Q: What does transition-state theory on rev-vdW-DF2//r2SCAN+rVV10 give for the reaction O-H* + Ru(acac)2(CO)2 → O-Ru(acac)(CO)2* + Hacac (Ru(acac)2(CO)2 = bis(acetylacetonato)dicarbonylruthenium) at a full inhibitor layer of (dimethylamino)trimethylsilane (bound by SiMe3(NMe2) + H* → SiC3H9* + C2H7N; 2.8 per nm²) on a-SiO2 slab with 4.1 surface OH per nm² (1.45 nm² surface unit cell, gas-phase pressure of 10 Pa) (remark: not checked against measurements; from a constrained structure, not a true saddle; one patch of a glass that a learned potential made; the final products' energy is unknown; the slab has a lower form; with estimated vibrations)?
A: The log10 of the net turnover frequency in s⁻¹ at 150 °C, neglecting competing reactions is -46.1, the log10 of the net turnover frequency in s⁻¹ at 250 °C, neglecting competing reactions is -38.1 and the log10 of the net turnover frequency in s⁻¹ at 350 °C, neglecting competing reactions is -32.6.